DFT results

When the reaction (EtCp)* → cyclo[C(CHCH3)CHCHCHCH]* + H* on Ir(111) is calculated with harmonic transition-state theory on optB88-vdW//rev-vdW-DF2 (remark: the same calculation in rev-vdW-DF2 missed its lab check on barriers), the log10 of the forward rate constant in s⁻¹ at 200 °C is 8.7, the log10 of the forward rate constant in s⁻¹ at 300 °C is 9.5, the log10 of the forward rate constant in s⁻¹ at 400 °C is 10.0 and the log10 of the reverse rate coefficient in s⁻¹ per surface site at 300 °C, for unit coverages of the reacting species is 4.4.
When the gas-phase ion-pair formation e⁻ + SiCpH2 → SiCpH⁺ + H⁻ + e⁻ is calculated with ωB97M-V//ωB97X-D3(BJ) (remark: not checked against measurements), the reaction threshold energy from thermochemistry at 0 K is 8.69 eV.
We ran HSE06 on r2SCAN geometries on an In atom (bonded to 5 O at 2.06 to 2.34 Å) in a-InGaZnO4 model prepared by cooling at 3 K/ps (defect-free, melt-quenched sample 5) (remark: such values missed their lab check, which had only other elements; a learned potential made the glass) and found that its ¹¹⁵In quadrupolar coupling constant C_Q is 408 MHz.
We ran RPBE on the Σ17 (223)[1-10] symmetric tilt grain boundary in rock-salt TiN (remark: not checked against measurements) and found that its γGB is 2.125 J/m^2.
We ran r2SCAN on r2SCAN+rVV10 geometries on reacted SiCl2 (inserted into a surface Si-Si bond) on Si(100)-(2×1), with one H on each dimer atom (coverage 0.85 per nm²) (remark: other products may be lower) and found that its change in vacuum level on adsorption (after minus before) is 0.28 eV.
When a pair made of an interstitial hydrogen atom and substitutional phosphorus on the silicon site in sinoite (disilicon dinitride oxide) (charge -1, spin 1/2, about C1 symmetry, nucleus: P with 1 O at 1.63 Å and 1 N at 1.76 Å, part of the defect and with the most spin) is calculated with HSE06 (remark: this charge is never the stable one; the isotropic part lacks core polarization), the smallest-magnitude principal value of the ³¹P hyperfine tensor is -43.6 MHz, the ³¹P A-tensor principal component of second-largest magnitude is -79.1 MHz and the largest-magnitude principal value of the ³¹P hyperfine tensor is 865 MHz.
We ran HSE06 on beta-calcium digermanide (relaxed using the r2SCAN functional) and found that its ⟨vF⟩ is 5.24 ×10⁵ m/s.
We ran CCSD(T) with measured sublimation enthalpies on the reaction Ru(PhEt)(chd)(g) + 8 NH3(g) → Ru(s) + C6H6(g) + 8 HCN(g) + 14 H2(g) (PhEt: ethylbenzene, chd: 1,3-cyclohexadiene) and found that its change in enthalpy on reaction, ΔH, at 298 K is 13.64 eV.
We ran transition-state theory on optB88-vdW//r2SCAN+rVV10 on the reaction [C4H9O3P]H* + Mo(NtBu)2(NMe2)2 → [C4H9O3P]Mo(NtBu)2(NMe2)* + HNMe2 (Mo(NtBu)2(NMe2)2 = bis(tert-butylimido)bis(dimethylamido)molybdenum) at a full inhibitor layer of butylphosphonic acid (bound by BuPO3H2 → PC4H10O3* + ½ H2; 5.9 per nm²) on pristine Mo(110) (1.54 nm² supercell, gas pressure 10 Pa) (remark: not checked against measurements; from a constrained structure, not a true saddle; with estimated vibrations) and found that its log10 of the forward rate constant from the adsorbed state (s⁻¹) at 250 °C is -49.4.
When (Ti, C)-codoped zb-AlN (Ti on 4.17% of cation sites, C on 4.17% of anion sites) (fully relaxed, single Al46Ti2C2N46 SQS) is calculated with r2SCAN+rVV10, the volume per cation is 21.05 Å3.
When the reaction Co(EtCp)2(g) + SiHCl3(g) → CoSi(s) + 2 cyclo[C(CHCH3)CHCHCHCH](g) + 3 HCl(g) is calculated with optB88-vdW//rev-vdW-DF2 (remark: this method missed its lab check, putting depositions too far uphill), the electronic energy of reaction is 3.29 eV, the ΔG at 200 °C with each gas at 1 bar is 0.88 eV, the ΔG at 300 °C with each gas at 1 bar is 0.44 eV and the ΔG at 400 °C with each gas at 1 bar is 0.00 eV.
When gaseous IrO2Cl (name: chlorodioxoiridium) is calculated with binary-encounter-Bethe (BEB) theory on Hartree-Fock orbitals with an ωB97M-V threshold (remark: not checked against measurements; its ionization threshold is unsure; Hartree-Fock's electronic state may differ from DFT's), the electron-impact ionisation rate coefficient for Maxwellian electrons at kT = 2 eV is 9.6e-17 m³/s, the electron-impact ionisation rate coefficient for Maxwellian electrons at kT = 3 eV is 1e-15 m³/s, the electron-impact ionisation rate coefficient for Maxwellian electrons at kT = 5 eV is 8.4e-15 m³/s and the electron-impact ionisation rate coefficient for Maxwellian electrons at kT = 10 eV is 5.3e-14 m³/s.